DFT results

When Ti3NiRu2 [P4/mmm] is calculated with r2SCAN meta-GGA, the magnetization M is 0.00 Bohr magnetons per atom.

When cubic Ba₂FeInO₆ [No. 225] is calculated with r2SCAN+U, the magnetization M is 0.33 Bohr magnetons per atom.

We ran r2SCAN meta-GGA on tetragonal TiVCrFe [No. 99] and found that its magnetization M is 0.29 Bohr magnetons per atom.

When orthorhombic Cr₃O₈ [No. 58] is calculated with r2SCAN+U, the magnetization M is 0.18 Bohr magnetons per atom.